Calculated properties

When Zr-site Li (LiZr) in monoclinic ZrO2 (charge -2, spin 1/2, about C1 symmetry, nucleus: Zr with 7 O at 2.03 to 2.25 Å, 2.17 Å from the atom with the most spin) is calculated with r²SCAN on HSE06 geometries (remark: this charge is never the stable one; the sign means little, as η is near 1), the ⁹¹Zr nuclear quadrupole coupling constant (NQCC) is 11.7 MHz.
We ran PBEsol on HSE06 geometries on W on Hf's site next to a vacancy of O in HfZrO4 (space group Pc) (polar orthorhombic phase, Hf and Zr in alternate (001) planes, charge -1, spin 1/2, on the O site with 1 Hf and 2 Zr at a mean 2.11 Å, about C1 symmetry, nucleus: Zr with 7 O at 2.03 to 2.32 Å, 3.44 Å from the atom with the most spin) (remark: not checked against measurements; this charge is never the stable one; the ground state is unsure) and found that its ⁹¹Zr nuclear quadrupole coupling constant (NQCC) is -26.0 MHz.
When Al on Si's site next to F on O's site in ZrSiO4 (space group I41/amd) (charge -1, spin 1/2, about Cs symmetry, nucleus: Zr with 7 O at 2.16 to 2.34 Å and 1 F at 2.25 Å, with the most spin) is calculated with HSE06 (remark: not checked against measurements), the ⁹¹Zr nuclear quadrupole coupling constant (NQCC) is -53.6 MHz and the asymmetry parameter η is 0.52.